r²SCAN run on La/Nb co-substituted Pca2₁ HfO2 (La on 6.25% of cation sites, Nb on 6.25% of cation sites), ε = 0% (biaxial), (001) film, Hf28La2Nb2O64 SQS supercell, uniform P reversal, oxygen moving across the cation planes via a Pbcm structure (remark: not checked against measurements) finished: energy barrier to polarisation reversal, ΔE_b = 164.4 meV per formula unit, E_reversed − E_initial (dopants fixed in place) = 1.9 meV per formula unit, half the switched polarization along c = 70.2 μC/cm2
r2SCAN+rVV10 run on Zn-Hf co-doped wurtzite AlN with 8.33% Zn and 8.33% Hf on the cation sites, (0001) film with ε_xx = ε_yy = -2% in the film plane, one Al40Zn4Hf4N48 SQS supercell, all dipoles reversed together via the layered hexagonal structure (remark: not checked against measurements) finished: energy barrier to polarisation reversal, ΔE_b = 508.5 meV per formula unit, E_reversed − E_initial (dopants fixed in place) = 4.5 meV per formula unit, half the switched polarization along c = 136.5 μC/cm2
r2SCAN+rVV10 run on polar orthorhombic (Pca21) Hf0.25Zr0.75O2 with Ca on 3.12% of the cation sites and compensating vacancies on 1.56% of the O sites, stress-free, one quasi-random Zr24Hf7CaO63 cell, uniform polarization reversal through the tetragonal structure (remark: not checked against measurements) finished: energy barrier to polarisation reversal, ΔE_b = 38.2 meV per formula unit, E_reversed − E_initial (dopants fixed in place) = 16.2 meV per formula unit, half the switched polarization along c = 48.6 μC/cm2
PBEsol run on Sc/P co-substituted Pca2₁ HfO2 (Sc on 3.12% of cation sites, P on 3.12% of cation sites), zero pressure, single Hf30ScPO64 SQS realization, lowest switching path found with all atoms free to move independently, 32 f.u. (remark: not checked against measurements) finished: energy barrier to polarisation reversal, ΔE_b = 40.7 meV per formula unit
PBEsol run on Pca2₁ Hf0.75Zr0.25O2 with 6.25% Ba on cation sites, compensated by vacancies on 3.12% of O sites, unstressed, one Hf23Zr7Ba2O62 SQS, uniform polarization inversion, SA-type oxygen displacement across the cation planes, Pbcm structure on the path (remark: not checked against measurements) finished: energy barrier to polarisation reversal, ΔE_b = 130.1 meV per formula unit, E_reversed − E_initial (dopants fixed in place) = -2.7 meV per formula unit, half the switched polarization along c = 61.0 μC/cm2
r2SCAN+rVV10 run on Pca2₁ HfO2 with 12.5% Ho on cation sites, compensated by vacancies on 3.12% of O sites, unstressed, one Hf28Ho4O62 SQS, uniform polarization inversion, SA-type oxygen displacement across the cation planes, Pbcm structure on the path (remark: not checked against measurements) finished: energy barrier to polarisation reversal, ΔE_b = 181.5 meV per formula unit, E_reversed − E_initial (dopants fixed in place) = 22.8 meV per formula unit, half the switched polarization along c = 70.0 μC/cm2
r²SCAN run on polar o-phase of Hf0.5Zr0.5O2 (Pca2₁), (011) thin film, 0% epitaxial strain, one Hf16Zr16O64 SQS supercell, lowest unconstrained path found for ferroelectric switching of 32 f.u. (remark: not checked against measurements) finished: energy barrier to polarisation reversal, ΔE_b = 61.1 meV per formula unit
PBEsol run on Pca2₁ HfO2 with 6.25% La on cation sites, compensated by vacancies on 1.56% of O sites, ε = -1% (biaxial), (111) film, Hf30La2O63 SQS supercell, uniform P reversal, oxygen moving across the cation planes via a Pbcm structure (remark: not checked against measurements) finished: energy barrier to polarisation reversal, ΔE_b = 148.6 meV per formula unit, E_reversed − E_initial (dopants fixed in place) = 8.3 meV per formula unit, half the switched polarization along c = 65.6 μC/cm2